DFT results

Formula	Space group	Theory	Result
Cs2NaEuCl6	Fm-3m	r2SCAN+rVV10	total magnetic moment per atom 0.60 μ_B/atom
Ca2YTaN4	P2/m	r²SCAN	ΔHf -1.54 eV per atom
C3H9AlCl3P	P2_1/m	r2SCAN+rVV10	conduction-band effective mass 1.60 mₑ
Ni5Sn7	I4mm	r²SCAN	mean Bader charge on nickel atoms -0.37 e; mean Bader charge on tin atoms 0.27 e
C14H22N2NiO4S4	P-1	r2SCAN+rVV10 shifted to the HSE06 gap	refractive index (589 nm, 22° from c) 1.64; 589 nm refractive index along an indicatrix axis inclined at 44° to a 1.82; refractive index n at 28° from [010] (λ = 589 nm) 2.32
NaCaRh4Ge4	P4/mmm	r²SCAN	plasma frequency 4.21 eV; square root of the mean-square Fermi velocity 6.22 ×10⁵ m/s; resistivity–mean free path product (ρλ) 17.9 ×10⁻¹⁶ Ω m²; smallest intraband plasma frequency 3.86 eV; plasma frequency along the direction where it is highest 4.82 eV; ρ0λ along the best axis 14.8 ×10⁻¹⁶ Ω m²
Sr2AuGa3	P-6m2	r²SCAN	reflectivity at 450 nm 52 %; reflectivity at 550 nm 57 %; reflectivity at 633 nm 50 %; reflectivity at 650 nm 47 %
Be2SnGeAs4	I-4	r2SCAN shifted to the HSE06 gap	refractive index extrapolated to infinite wavelength 3.28; high-frequency dielectric constant 10.7; RI at 589 nm 3.93; Δn (long-wavelength limit) 0.100; birefringence (λ = 589 nm) 0.183; direct absorption edge (α = 1 μm⁻¹) 2.03 eV
Al2Te5	C2/m	r2SCAN+rVV10	Bader volume averaged over Al sites 8.5 Å³; Bader volume averaged over Te sites 42.1 Å³
Sr11Bi10	I4/mmm	r2SCAN+rVV10	DOS at the Fermi level 0.23 per eV per atom
V12CrGe3	Pmmm	r²SCAN	Bader volume averaged over V sites 11.8 Å³; Bader volume averaged over Cr sites 15.0 Å³; Bader volume averaged over Ge sites 18.2 Å³
TaSi	P2_13	r²SCAN	N_5d(EF) of Ta in states/(eV·Ta atom) 0.44; N_3p(EF) of Si in states/(eV·Si atom) 0.11